| Compound | Symmetry | Theory | Result |
|---|---|---|---|
| tetragonal VCrRhPt | I-4m2 | DFT-r2SCAN | plasma frequency 4.47 eV; rms Fermi velocity 3.79 ×10⁵ m/s; resistivity times mean free path 10.7 ×10⁻¹⁶ Ω m²; lowest plasma frequency 4.02 eV; highest plasma frequency 4.67 eV; resistivity times mean free path along best axis 9.68 ×10⁻¹⁶ Ω m² |
| Sr2ZnGa | Fm-3m | DFT-r2SCAN | plasma frequency 4.81 eV; rms Fermi velocity 5.76 ×10⁵ m/s; resistivity times mean free path 13.9 ×10⁻¹⁶ Ω m² |
| rhombohedral SrCu2Ga | R-3m | DFT-r2SCAN | plasma frequency 5.78 eV; rms Fermi velocity 7.50 ×10⁵ m/s; resistivity times mean free path 12.6 ×10⁻¹⁶ Ω m²; lowest plasma frequency 2.39 eV; highest plasma frequency 6.87 eV; resistivity times mean free path along best axis 9.21 ×10⁻¹⁶ Ω m² |
| tetragonal Sc3Ni2Au | P4/mmm | DFT-r2SCAN | plasma frequency 5.97 eV; rms Fermi velocity 5.82 ×10⁵ m/s; resistivity times mean free path 8.37 ×10⁻¹⁶ Ω m²; lowest plasma frequency 5.46 eV; highest plasma frequency 6.21 eV; resistivity times mean free path along best axis 7.95 ×10⁻¹⁶ Ω m² |
| tetragonal CaPd2P2 | I4/mmm | DFT-r2SCAN | plasma frequency 5.10 eV; rms Fermi velocity 6.91 ×10⁵ m/s; resistivity times mean free path 13.2 ×10⁻¹⁶ Ω m²; lowest plasma frequency 4.47 eV; highest plasma frequency 6.17 eV; resistivity times mean free path along best axis 9.64 ×10⁻¹⁶ Ω m² |
| rhombohedral YCu8In3 | R3m | DFT-r2SCAN | plasma frequency 3.68 eV; rms Fermi velocity 6.45 ×10⁵ m/s; resistivity times mean free path 24.6 ×10⁻¹⁶ Ω m²; lowest plasma frequency 3.40 eV; highest plasma frequency 3.82 eV; resistivity times mean free path along best axis 23.1 ×10⁻¹⁶ Ω m² |
| tetragonal Mn2IrGe | P4/mmm | DFT-r2SCAN | plasma frequency 3.04 eV; rms Fermi velocity 3.76 ×10⁵ m/s; resistivity times mean free path 21.9 ×10⁻¹⁶ Ω m²; lowest plasma frequency 3.02 eV; highest plasma frequency 3.06 eV; resistivity times mean free path along best axis 18.4 ×10⁻¹⁶ Ω m² |
| orthorhombic Ti5Co6Ni | Immm | DFT-r2SCAN | plasma frequency 2.79 eV; rms Fermi velocity 2.65 ×10⁵ m/s; resistivity times mean free path 19.3 ×10⁻¹⁶ Ω m²; lowest plasma frequency 2.50 eV; highest plasma frequency 2.99 eV; resistivity times mean free path along best axis 16.2 ×10⁻¹⁶ Ω m² |
| monoclinic Zr5TiRh6 | C2/m | DFT-r2SCAN | plasma frequency 3.53 eV; rms Fermi velocity 4.56 ×10⁵ m/s; resistivity times mean free path 18.9 ×10⁻¹⁶ Ω m²; lowest plasma frequency 2.35 eV; highest plasma frequency 4.30 eV; resistivity times mean free path along best axis 12.8 ×10⁻¹⁶ Ω m² |
| Co2Si-type Ni2Ge | - | DFT-r2SCAN | plasma frequency 4.16 eV; rms Fermi velocity 3.78 ×10⁵ m/s; resistivity times mean free path 12.2 ×10⁻¹⁶ Ω m²; lowest plasma frequency 3.96 eV; highest plasma frequency 4.28 eV; resistivity times mean free path along best axis 11.2 ×10⁻¹⁶ Ω m² |
| monoclinic Ni2Cu2Zn | C2/m | DFT-r2SCAN | plasma frequency 5.78 eV; rms Fermi velocity 4.96 ×10⁵ m/s; resistivity times mean free path 7.99 ×10⁻¹⁶ Ω m²; lowest plasma frequency 5.57 eV; highest plasma frequency 6.11 eV; resistivity times mean free path along best axis 7.63 ×10⁻¹⁶ Ω m² |
| LaMg4Pd | Pmma | DFT-r2SCAN | plasma frequency 3.26 eV; rms Fermi velocity 3.63 ×10⁵ m/s; resistivity times mean free path 18.6 ×10⁻¹⁶ Ω m²; lowest plasma frequency 2.69 eV; highest plasma frequency 3.83 eV; resistivity times mean free path along best axis 14.5 ×10⁻¹⁶ Ω m² |